First-principles data

bare Mo(110) surface, tetrakis(dimethylamido)hafnium adsorbed on a full inhibitor layer of pyridine (bound by pyridine → C5H4N* + ½ H2; 4.6 per nm²), 1.54 nm² cell, gas at 10 Pa by transition-state theory on rev-vdW-DF2//r2SCAN+rVV10 (remark: not checked against measurements; with estimated vibrations) => lg θ_eq for molecular adsorption at 250 °C, with no reactions considered -10.4
amorphous SiO2 with 4.1 OH per 100 Å² of surface, tetrakis(dimethylamido)hafnium adsorbed on a full inhibitor layer of butanoic acid (bound by nPrCOOH + OH* → C4H7O2* + H2O; 3.4 per nm²), 1.45 nm² cell, gas at 10 Pa by transition-state theory on HSE06-D3(BJ)//r2SCAN+rVV10 (remark: not checked against measurements; one patch of a glass that a learned potential made; the slab has a lower form; with estimated vibrations) => lg θ_eq for molecular adsorption at 250 °C, with no reactions considered -8.0
amorphous HfO2 with 6.7 OH per 100 Å² of surface, (cyclopentadienyl)tris(dimethylamido)zirconium adsorbed, 1.19 nm² cell, gas at 10 Pa by transition-state theory on r2SCAN+rVV10 (remark: not checked against measurements; includes a rearrangement of the surface; one patch of a glass that a learned potential made) => lg θ_eq for molecular adsorption at 250 °C, with no reactions considered -2.3
bare (100) face of TiN, benzoic acid adsorbed, 1.16 nm² cell, gas at 10 Pa by transition-state theory on r2SCAN+rVV10 (remark: not checked against measurements) => lg θ_eq for molecular adsorption at 250 °C, with no reactions considered 0.0
a-Si3N4 with 4.3 NH2/nm² and 4.3 NH/nm², (ethylcyclopentadienyl)(pyrrolyl)ruthenium adsorbed on a full inhibitor layer of acetylacetone (enol) (bound by Hacac + NH2* → C5H7O2* + NH3; 3.4 per nm²), less one molecule per cell,, 1.16 nm² cell, gas at 10 Pa by transition-state theory on HSE06-D3(BJ)//r2SCAN+rVV10 (remark: not checked against measurements; one patch of a glass that a learned potential made; the slab has a lower form; with estimated vibrations) => lg θ_eq for molecular adsorption at 250 °C, with no reactions considered -7.1
bare Cu(111), H2O adsorbed on a full inhibitor layer of methanesulfonic acid (bound by MeSO3H → CH3SO3* + ½ H2; 5.4 per nm²), 1.48 nm² cell, gas at 10 Pa by transition-state theory on optB88-vdW//r2SCAN+rVV10 (remark: r2SCAN+rVV10 missed its lab check on layers' densities and losses; includes a rearrangement of the surface) => lg θ_eq for molecular adsorption at 250 °C, with no reactions considered -9.7
bare Ru(0001) surface, RuO4 adsorbed on a full inhibitor layer of butylphosphonic acid (bound by BuPO3H2 → PC4H10O3* + ½ H2; 5.7 per nm²), 1.57 nm² cell, gas at 10 Pa by transition-state theory on rev-vdW-DF2//r2SCAN+rVV10 (remark: not checked against measurements; each molecule is taken to wait as the bound ion; the adsorbed precursor is ionized, so this holds only at about one per cell; the reference layer relaxed to a lower form; with estimated vibrations) => lg θ_eq for molecular adsorption at 250 °C, with no reactions considered -2.6
OH-terminated a-WO3 (4.1 OH/nm²) as a model for tungsten native oxide, tetrakis(dimethylamido)hafnium adsorbed on a full inhibitor layer of bis(dimethylamino)dimethylsilane (bound by SiMe2(NMe2)2 + 2 H* → SiC4H13N* + C2H7N; 2.0 per nm²), less one molecule per cell,, 1.46 nm² cell, gas at 10 Pa by transition-state theory on r2SCAN+rVV10 (remark: not checked against measurements; one patch of a glass that a learned potential made; with estimated vibrations) => lg θ_eq for molecular adsorption at 250 °C, with no reactions considered -7.0
bare W(110), HfCl4 adsorbed on a full inhibitor layer of diethyl sulfide (bound by Et2S → C2H5S* + C2H5*; 2.7 per nm²), less one molecule per cell,, 1.48 nm² cell, gas at 10 Pa by transition-state theory on optB88-vdW//r2SCAN+rVV10 (remark: not checked against measurements; with estimated vibrations) => lg θ_eq for molecular adsorption at 250 °C, with no reactions considered 0.0
amorphous Al2O3 with 7.2 OH per 100 Å² of surface, tricarbonyl(trimethylenemethane)ruthenium adsorbed on a full inhibitor layer of acetic acid (bound by AcOH + OH* → C2H3O2* + H2O; 5.4 per nm²), 1.11 nm² cell, gas at 10 Pa by transition-state theory on HSE06-D3(BJ)//r2SCAN+rVV10 (remark: not checked against measurements; one patch of a glass that a learned potential made; the reference layer relaxed to a lower form; the slab has a lower form; with estimated vibrations) => lg θ_eq for molecular adsorption at 250 °C, with no reactions considered -9.5
hydroxylated monoclinic ZrO2 (-111) surface with a bridging OH density of 4.5 nm⁻², Mo(C6H6)2 adsorbed, 1.33 nm² cell, gas at 10 Pa by transition-state theory on HSE06-D3(BJ)//r2SCAN+rVV10 (remark: not checked against measurements; a structure isn't fully relaxed) => lg θ_eq for molecular adsorption at 250 °C, with no reactions considered -2.9
Cu2O(100) with 5.6 bridging OH per nm² (a model of copper's native oxide), TiCl4 adsorbed, 1.43 nm² cell, gas at 10 Pa by transition-state theory on rev-vdW-DF2//r2SCAN+rVV10 (remark: not checked against measurements; includes a rearrangement of the surface) => lg θ_eq for molecular adsorption at 250 °C, with no reactions considered -4.2